Calculated properties

The band of the bend of CH bonded to three Si (2 modes per cell) at the reacting site after the step PH3(g) → PH2* + H* (at the two atoms of one dimer (bare Si and bare C)) on pristine Si(001)(2×1) (lateral cell size 2.4 nm²) was studied in rev-vdW-DF2 (remark: the product may have lower forms), where its harmonic band position averaged over modes with intensities as weights equals 933 cm⁻¹.